DFT results

compound & space group & system & theory & remark & result \\
\hline
PtK$_{2}$Cl$_{4}$ & P4/mmm & at T = 300 K & r²SCAN+rVV10 & - & lattice thermal conductivity (κ$_{l}$) along [100] 1.0 W/m·K; κ$_{L}$ along b 1.0 W/m·K; κ$_{ph}$ ∥ c 0.83 W/m·K \\
Ba5Nb4O15 & P-3m1 & at 300 K & r2SCAN & - & phonon thermal conductivity (κ$_{ph}$) 2.6 W/m·K; k$_{L}$ (no isotope scattering) 2.6 W/m·K; lattice thermal conductivity at a crystallite size of 100 nm 2.1 W/m·K; lattice thermal diffusivity α$_{L}$ 1.1 mm²/s; constant-volume heat capacity 2.33 MJ/(m³ K); mode-heat-capacity-weighted average anharmonic linewidth as a percentage of frequency 2.8 \\
BiMnWO$_{6}$ & #9 & 300 K & r²SCAN+U & - & phonon thermal conductivity (κ$_{ph}$) 1.9 W/m·K; k$_{L}$ (no isotope scattering) 1.9 W/m·K; lattice thermal conductivity at a crystallite size of 100 nm 1.6 W/m·K; lattice thermal diffusivity α$_{L}$ 0.77 mm²/s; constant-volume heat capacity 2.46 MJ/(m³ K); mode-heat-capacity-weighted average anharmonic linewidth as a percentage of frequency 3.5 \\
Cu$_{2}$Ge$_{3}$O$_{8}$ & #12 & 300 K & r2SCAN & - & lattice thermal conductivity (κ$_{l}$) along [100] 8.8 W/m·K; κ$_{L}$ along b 12 W/m·K; κ$_{ph}$ ∥ c 11 W/m·K \\
Rb$_{2}$LiVS$_{4}$ & #70 & 300 K & r²SCAN+rVV10 & - & phonon thermal conductivity (κ$_{ph}$) 0.56 W/m·K; k$_{L}$ (no isotope scattering) 0.57 W/m·K; lattice thermal conductivity at a crystallite size of 100 nm 0.51 W/m·K; lattice thermal diffusivity α$_{L}$ 0.41 mm²/s; constant-volume heat capacity 1.36 MJ/(m³ K); mode-heat-capacity-weighted average anharmonic linewidth as a percentage of frequency 5.2 \\
YMgGaS$_{4}$ & #74 & 300 K & r2SCAN & - & lattice thermal conductivity (κ$_{l}$) along [100] 6.0 W/m·K; κ$_{L}$ along b 6.4 W/m·K; κ$_{ph}$ ∥ c 5.3 W/m·K \\
Lu4Hf3O12 & P-1 & at 600 K & r2SCAN & - & phonon thermal conductivity (κ$_{ph}$) 3.1 W/m·K; k$_{L}$ (no isotope scattering) 3.1 W/m·K; lattice thermal conductivity at a crystallite size of 100 nm 2.4 W/m·K; lattice thermal diffusivity α$_{L}$ 1.0 mm²/s; constant-volume heat capacity 3.06 MJ/(m³ K); mode-heat-capacity-weighted average anharmonic linewidth as a percentage of frequency 4.7 \\
MnSeS & #160 & 300 K & r²SCAN+rVV10 & - & lattice thermal conductivity (κ$_{l}$) along [100] 37 W/m·K; κ$_{L}$ along b 37 W/m·K; κ$_{ph}$ ∥ c 2.4 W/m·K \\
Ge$_{2}$Sb$_{2}$Se$_{5}$ & #164 & 300 K & r²SCAN+rVV10 & - & phonon thermal conductivity (κ$_{ph}$) 1.6 W/m·K; k$_{L}$ (no isotope scattering) 1.6 W/m·K; lattice thermal conductivity at a crystallite size of 100 nm 1.4 W/m·K; lattice thermal diffusivity α$_{L}$ 0.99 mm²/s; constant-volume heat capacity 1.58 MJ/(m³ K); mode-heat-capacity-weighted average anharmonic linewidth as a percentage of frequency 4.0 \\
Cu$_{2}$Cr$_{3}$HfS$_{8}$ & #53 & 300 K & r2SCAN & metallic, and in good metals electrons carry most of the heat; the lattice part leaves out scattering by electrons, so may be too high & phonon thermal conductivity (κ$_{ph}$) 7.8 W/m·K; k$_{L}$ (no isotope scattering) 7.8 W/m·K; lattice thermal conductivity at a crystallite size of 100 nm 2.9 W/m·K; lattice thermal diffusivity α$_{L}$ 3.8 mm²/s; constant-volume heat capacity 2.07 MJ/(m³ K); mode-heat-capacity-weighted average anharmonic linewidth as a percentage of frequency 1.3 \\
InSbSe$_{2}$ & #166 & 300 K & r²SCAN+rVV10 & metallic, and in good metals electrons carry most of the heat; the lattice part leaves out scattering by electrons, so may be too high & phonon thermal conductivity (κ$_{ph}$) 1.1 W/m·K; k$_{L}$ (no isotope scattering) 1.1 W/m·K; lattice thermal conductivity at a crystallite size of 100 nm 1.1 W/m·K; lattice thermal diffusivity α$_{L}$ 0.75 mm²/s; constant-volume heat capacity 1.53 MJ/(m³ K); mode-heat-capacity-weighted average anharmonic linewidth as a percentage of frequency 7.6 \\
CaSnIrO$_{6}$ & #163 & 600 K & r2SCAN & - & lattice thermal conductivity (κ$_{l}$) along [100] 4.4 W/m·K; κ$_{L}$ along b 4.4 W/m·K; κ$_{ph}$ ∥ c 1.9 W/m·K \\